DFT results

1. glassy Ga2O3, Ga atom (neighbours O at 1.88, 1.95 and 1.98 Å; nearest metal Ga at 3.16 Å; 1.7 Å from the defect) with the most spin in its sphere at an O vacancy holding one H (charge 0; as H on metal; the missing O was bonded to 3 Ga; nearest metals Ga at 1.7 Å, Ga at 2.5 Å, Ga at 2.7 Å, Ga at 3.2 Å and Ga at 3.7 Å): r²SCAN (remark: not checked against measurements; a learned potential made the glass; this method's Ga and In couplings were 30 to 70% too small in two measured radicals; the isotropic part lacks core polarization; this form is never the stable one in HSE06) isotropic hyperfine parameter for ⁶⁹Ga 4853 MHz, principal value of A(⁶⁹Ga) with the smallest magnitude 4777 MHz, ⁶⁹Ga hyperfine coupling Ayy (intermediate-magnitude principal value) 4778 MHz, principal ⁶⁹Ga HFCC (largest in magnitude) 5005 MHz
2. amorphous Ga-Zn-O with Ga:Zn = 2:1, Ga atom (neighbours O at 1.82, 1.82, 1.84 and 1.97 Å; nearest metal Zn at 3.06 Å; 5.07 Å from the defect) at an O vacancy holding one H (charge 0; as H on metal; the missing O was bonded to 2 Ga and 1 Zn; nearest metals Ga at 1.8 Å, Zn at 2.0 Å, Ga at 2.4 Å, Ga at 2.6 Å and Zn at 3.2 Å): HSE06 on r²SCAN geometries (remark: not checked against measurements; a learned potential made the glass; it may ionize in a larger cell; this method's Ga and In couplings were 30 to 70% too small in two measured radicals; the isotropic part lacks core polarization; this form is never the stable one in HSE06) isotropic hyperfine parameter for ⁶⁹Ga 106 MHz, principal value of A(⁶⁹Ga) with the smallest magnitude 103 MHz, ⁶⁹Ga hyperfine coupling Ayy (intermediate-magnitude principal value) 103 MHz, principal ⁶⁹Ga HFCC (largest in magnitude) 112 MHz
3. amorphous In-Ga-Zn oxide (In:Ga:Zn = 1:4:1), Ga atom (neighbours O at 1.81, 1.82, 1.89 and 1.90 Å; nearest metal In at 2.85 Å; 6.15 Å from the defect) at an O vacancy holding one H (charge 0; as H on metal; the missing O was bonded to 3 Ga; nearest metals Ga at 1.8 Å, Ga at 2.1 Å, Ga at 2.3 Å, Zn at 2.8 Å and Ga at 3.1 Å): LAK on r²SCAN geometries (remark: not checked against measurements; a learned potential made the glass; the isotropic part lacks core polarization; this form is never the stable one in HSE06) isotropic hyperfine parameter for ⁶⁹Ga 155 MHz, principal value of A(⁶⁹Ga) with the smallest magnitude 150 MHz, ⁶⁹Ga hyperfine coupling Ayy (intermediate-magnitude principal value) 151 MHz, principal ⁶⁹Ga HFCC (largest in magnitude) 163 MHz
4. amorphous Ga-Zn-O with Ga:Zn = 1:2, Ga atom (neighbours O at 1.88, 1.95, 1.97 and 2.05 Å; nearest metal Zn at 2.76 Å; 2.64 Å from the defect) with the most spin in its sphere at an O vacancy holding one H (charge 0; as H on metal; the missing O was bonded to 2 Ga and 1 Zn; nearest metals Zn at 1.6 Å, Ga at 2.0 Å, Ga at 2.6 Å, Ga at 3.2 Å and Zn at 3.2 Å): HSE06 on r²SCAN geometries (remark: not checked against measurements; a learned potential made the glass; it may ionize in a larger cell; this method's Ga and In couplings were 30 to 70% too small in two measured radicals; the isotropic part lacks core polarization; this form is never the stable one in HSE06) isotropic hyperfine parameter for ⁶⁹Ga 1889 MHz, principal value of A(⁶⁹Ga) with the smallest magnitude 1828 MHz, ⁶⁹Ga hyperfine coupling Ayy (intermediate-magnitude principal value) 1832 MHz, principal ⁶⁹Ga HFCC (largest in magnitude) 2008 MHz
5. In-Ga-Zn oxide (amorphous, 1:3:6 metal atomic ratio), Ga atom (neighbours O at 1.80, 1.82, 1.85 and 1.90 Å; nearest metal Zn at 3.13 Å; 6.89 Å from the defect) at an O vacancy holding one H (charge 0; as H on metal; the missing O was bonded to 4 Zn; nearest metals Zn at 1.8 Å, Zn at 2.2 Å, Zn at 2.8 Å, Zn at 2.9 Å and In at 3.4 Å): HSE06 on r²SCAN geometries (remark: not checked against measurements; a learned potential made the glass; it may ionize in a larger cell; this method's Ga and In couplings were 30 to 70% too small in two measured radicals; the isotropic part lacks core polarization; this form is never the stable one in HSE06) isotropic hyperfine parameter for ⁶⁹Ga 126 MHz, principal value of A(⁶⁹Ga) with the smallest magnitude 121 MHz, ⁶⁹Ga hyperfine coupling Ayy (intermediate-magnitude principal value) 121 MHz, principal ⁶⁹Ga HFCC (largest in magnitude) 136 MHz
6. amorphous Ga-Zn oxide (Ga:Zn = 1:1), Ga atom (neighbours O at 1.83, 1.85, 1.86 and 1.88 Å; nearest metal Ga at 3.02 Å; 4.72 Å from the defect) at an O vacancy holding one H (charge 0; as H on metal; the missing O was bonded to 2 Ga and 2 Zn; nearest metals Zn at 1.8 Å, Ga at 2.1 Å, Zn at 2.6 Å, Ga at 2.8 Å and Zn at 3.1 Å): HSE06 on r²SCAN geometries (remark: not checked against measurements; a learned potential made the glass; it may ionize in a larger cell; this method's Ga and In couplings were 30 to 70% too small in two measured radicals; the isotropic part lacks core polarization; this form is never the stable one in HSE06) isotropic hyperfine parameter for ⁶⁹Ga 107 MHz, principal value of A(⁶⁹Ga) with the smallest magnitude 104 MHz, ⁶⁹Ga hyperfine coupling Ayy (intermediate-magnitude principal value) 105 MHz, principal ⁶⁹Ga HFCC (largest in magnitude) 111 MHz
7. amorphous InGaZnO4 of low density (5.24 g/cm³), Ga atom (neighbours O at 1.80, 1.86 and 1.87 Å; nearest metal Zn at 2.66 Å; 2.66 Å from the defect) with the most spin in its sphere at an O vacancy holding one H (charge 0; as H on metal; the missing O was bonded to 2 In and 2 Zn; nearest metals In at 2.0 Å, Zn at 2.2 Å, Zn at 2.2 Å, In at 2.2 Å and Ga at 2.7 Å): r²SCAN (remark: not checked against measurements; a learned potential made the glass; it may ionize in a larger cell; this method's Ga and In couplings were 30 to 70% too small in two measured radicals; the isotropic part lacks core polarization; this form is never the stable one in HSE06) isotropic hyperfine parameter for ⁶⁹Ga 1487 MHz, principal value of A(⁶⁹Ga) with the smallest magnitude 1421 MHz, ⁶⁹Ga hyperfine coupling Ayy (intermediate-magnitude principal value) 1427 MHz, principal ⁶⁹Ga HFCC (largest in magnitude) 1614 MHz
8. amorphous Ga-Zn oxide (Ga:Zn = 5:1), Ga atom (neighbours O at 1.83, 1.83, 1.85 and 1.86 Å; nearest metal Ga at 3.01 Å; 4.53 Å from the defect) at an O vacancy holding one H (charge 0; as H on metal; the missing O was bonded to 3 Ga; nearest metals Ga at 1.6 Å, Ga at 1.7 Å, Ga at 2.3 Å, Ga at 3.3 Å and Ga at 3.4 Å): HSE06 on r²SCAN geometries (remark: not checked against measurements; a learned potential made the glass; this method's Ga and In couplings were 30 to 70% too small in two measured radicals; the isotropic part lacks core polarization; this form is never the stable one in HSE06) isotropic hyperfine parameter for ⁶⁹Ga 32.8 MHz, principal value of A(⁶⁹Ga) with the smallest magnitude 31.4 MHz, ⁶⁹Ga hyperfine coupling Ayy (intermediate-magnitude principal value) 31.6 MHz, principal ⁶⁹Ga HFCC (largest in magnitude) 35.4 MHz
9. amorphous Ga-Zn-O with Ga:Zn = 1:5, Ga atom (neighbours O at 1.83, 1.89 and 1.89 Å; nearest metal Zn at 2.73 Å; 1.82 Å from the defect) with the most spin in its sphere at an O vacancy holding one H (charge 0; as H on metal; the missing O was bonded to 2 Ga and 1 Zn; nearest metals Ga at 1.8 Å, Ga at 1.8 Å, Zn at 1.9 Å, Zn at 3.3 Å and Zn at 3.4 Å): r²SCAN (remark: not checked against measurements; a learned potential made the glass; it may ionize in a larger cell; this method's Ga and In couplings were 30 to 70% too small in two measured radicals; the isotropic part lacks core polarization; this form is never the stable one in HSE06) isotropic hyperfine parameter for ⁶⁹Ga 2900 MHz, principal value of A(⁶⁹Ga) with the smallest magnitude 2821 MHz, ⁶⁹Ga hyperfine coupling Ayy (intermediate-magnitude principal value) 2822 MHz, principal ⁶⁹Ga HFCC (largest in magnitude) 3057 MHz